formula, case, theory, remark, result
otherwise H-saturated Ge(111), "reaction F* + H* → HF(g) (recombinative desorption) at two neighbouring top atoms (Ge-F and Ge-H), 1.25 nm² simulation cell", rev-vdW-DF2//r2SCAN+rVV10, not checked against measurements, "reaction energy (to the separated products) 1.60 eV; reaction energy (to the adsorbed products, before desorption) 1.30 eV; desorption energy of the gaseous product 0.30 eV"
amorphous La2Hf2O7, "reaction La-O + HCl → La-Cl + H-O of one molecule with one La-O bond, lowest found in a search over such bonds", rev-vdW-DF2 on r2SCAN+rVV10 geometries, the same calculation in r2SCAN+rVV10 missed its lab check on reaction energies; a learned potential made the glass; the search is unsure in glasses with a metal; the attacked bond doesn't fully break; the energy may include a settling of the glass, "reaction energy (from the free gas and the empty glass, negative if favourable) -2.03 eV"
decomposition of chemisorbed or physisorbed CH2C(CH)CH2 to surface-bound CH2C(CH)CH and H on Al/Ru-terminated RuAl(110), -, optB88-vdW//rev-vdW-DF2, not checked against measurements, reaction energy (each species adsorbed separately) 0.16 eV
the reaction SiH3CH3* → CH3* + SiH3* on Si-terminated NbSi2(10-12) precovered with 6.5 Br per nm², 1.53 nm² cell, RPBE//rev-vdW-DF2, not checked against measurements; the surface itself rearranges; an adsorbed state may be short-lived, reaction energy (each species adsorbed separately) 1.02 eV